Simulation summary

Crystal & Space group & Theory & Result & experiment \\
\hline
Hf3ZrN4 & P63/mmc & r²SCAN & volumetric mass density 12.08 g cm⁻³; energy relative to competing phases 30 meV/atom; cohesive energy 7.41 eV per atom; DOS(E$_{F}$) 0.21 per eV per atom & - \\
Pd$_{4}$Au$_{2}$Hg$_{2}$Sb & Cmmm & r²SCAN & volumetric mass density 13.55 g cm⁻³; energy relative to competing phases 46 meV/atom; cohesive energy 3.19 eV per atom; DOS(E$_{F}$) 0.25 per eV per atom & - \\
Pt$_{2}$Ti$_{4}$N$_{3}$ & P-3m1 & GGA-PBEsol & volumetric mass density 10.16 g cm⁻³; energy relative to competing phases 76 meV/atom; DOS(E$_{F}$) 0.48 per eV per atom & - \\
Pm8Al3N6 & P-3m1 & r²SCAN & volumetric mass density 6.95 g cm⁻³; energy relative to competing phases 45 meV/atom; DOS(E$_{F}$) 0.24 per eV per atom & - \\
BaNi$_{30}$N$_{6}$ & Cmmm & r²SCAN & volumetric mass density 7.19 g cm⁻³; energy relative to competing phases 102 meV/atom; cohesive energy 4.56 eV per atom; DOS(E$_{F}$) 0.79 per eV per atom & - \\
KTi17Ta3C14O10 & P-3m1 & r²SCAN & volumetric mass density 5.37 g cm⁻³; energy relative to competing phases 55 meV/atom; cohesive energy 7.06 eV per atom; DOS(E$_{F}$) 0.26 per eV per atom & - \\
Sc$_{5}$As$_{3}$ & Pnma & r²SCAN & volumetric mass density 4.71 g cm⁻³; energy relative to competing phases -2 meV/atom; cohesive energy 4.84 eV per atom; DOS(E$_{F}$) 0.71 per eV per atom & - \\
NaLa$_{10}$Ni$_{2}$Ru$_{8}$Si$_{8}$O & Amm2 & r²SCAN & volumetric mass density 6.43 g cm⁻³; energy relative to competing phases 38 meV/atom; cohesive energy 5.55 eV per atom; DOS(E$_{F}$) 0.57 per eV per atom & - \\
Li$_{10}$PbHg$_{5}$Sn$_{4}$Te$_{20}$ & I222 & r2SCAN+rVV10 & volumetric mass density 5.52 g cm⁻³; energy relative to competing phases 31 meV/atom; cohesive energy 2.71 eV per atom & - \\
zinc-blende BP & F-43m & r²SCAN & volumetric mass density 2.97 g cm⁻³; energy relative to competing phases -294 meV/atom; cohesive energy 5.27 eV per atom & density 2.97 g/cm³ (sphalerite, theoretical (X-ray) density), cohesive energy 5.2 eV per atom (zincblende) \\
Y$_{2}$ThO$_{4}$ClF & P-3m1 & r²SCAN & volumetric mass density 6.05 g cm⁻³; energy relative to competing phases 60 meV/atom; cohesive energy 6.97 eV per atom & - \\
Re2MnOsIr4 & Pmma & r²SCAN & volumetric mass density 20.40 g cm⁻³; energy relative to competing phases 41 meV/atom; cohesive energy 7.12 eV per atom; DOS(E$_{F}$) 0.66 per eV per atom & - \\
As$_{2}$S$_{9}$ & R-3c & r2SCAN+rVV10 & volumetric mass density 2.30 g cm⁻³; cohesive energy 3.09 eV per atom & - \\
Eu3Ru2H10 & P-4m2 & r²SCAN & volumetric mass density 5.67 g cm⁻³; energy relative to competing phases 180 meV/atom; cohesive energy 3.27 eV per atom; DOS(E$_{F}$) 0.75 per eV per atom & - \\
Rb$_{6}$C$_{32}$Te$_{9}$ & Pmm2 & r2SCAN+rVV10 & volumetric mass density 3.51 g cm⁻³; energy relative to competing phases 42 meV/atom; cohesive energy 6.07 eV per atom; DOS(E$_{F}$) 0.10 per eV per atom & - \\
UV$_{2}$O$_{8}$ & Pnma & r²SCAN & volumetric mass density 4.21 g cm⁻³; energy relative to competing phases -22 meV/atom; cohesive energy 6.19 eV per atom & density 4.43 g/cm³ (orthorhombic, experimental density) \\
Sc4ZrN4 & C2/m & revTPSS & volumetric mass density 4.66 g cm⁻³; DOS(E$_{F}$) 0.25 per eV per atom & - \\
Ta8CsSi2Te8 & #83 & r²SCAN & volumetric mass density 8.26 g cm⁻³; cohesive energy 5.51 eV per atom; DOS(E$_{F}$) 0.128 per eV per atom & - \\
Pr2GaIrO6 & P21/c & r²SCAN & volumetric mass density 8.73 g cm⁻³; energy relative to competing phases 43 meV/atom & - \\
Sc$_{3}$RhS$_{6}$ & Fdd2 & r2SCAN+rVV10 & volumetric mass density 3.58 g cm⁻³; energy relative to competing phases 63 meV/atom; cohesive energy 5.45 eV per atom & - \\
CrNb$_{2}$O$_{3}$ & P4/mmm & r²SCAN & volumetric mass density 6.74 g cm⁻³; energy relative to competing phases 107 meV/atom; cohesive energy 6.19 eV per atom; DOS(E$_{F}$) 0.27 per eV per atom & - \\
NaLa$_{2}$Th$_{2}$B & P-3m1 & r²SCAN & volumetric mass density 6.76 g cm⁻³; energy relative to competing phases 156 meV/atom; cohesive energy 4.48 eV per atom; DOS(E$_{F}$) 0.81 per eV per atom & - \\
K$_{2}$Sc$_{3}$Zr$_{6}$O$_{4}$N$_{8}$ & Cm & r²SCAN & volumetric mass density 4.93 g cm⁻³; cohesive energy 6.54 eV per atom; DOS(E$_{F}$) 0.158 per eV per atom & - \\
KRh$_{3}$O$_{6}$ & Cmcm & r²SCAN & volumetric mass density 4.88 g cm⁻³; energy relative to competing phases 54 meV/atom; cohesive energy 4.51 eV per atom; DOS(E$_{F}$) 0.72 per eV per atom & - \\